compound & symmetry & case & theory & result \\
\hline
Cd3AlGa2Bi3Te3 & Cm & - & SevenNet-l3i5 (machine-learned potential) & transverse speed of sound in a polycrystal 1.386 km/s; elastic Debye temperature 141.9 K \\
CaZn$_{2}$GaAl & - & thin (100)-oriented layer, thickness ≈ 10 Å, indexed as {100} in the underlying tetragonal cell, In substituted for the outermost Al & r²SCAN & work function 4.06 eV \\
CN & Pnnm & Be substituting for N, 1 in 16 & M06-SX & calculated widest gap near the Fermi level 2.823 eV; calculated gap between filled and empty levels 1.219 eV; net spin moment of the cell 0.993 μB; largest spin moment on one atom 0.254 μB \\
W5Mo7 & C2/m & - & HSE06 & calculated band gap 0.00 eV \\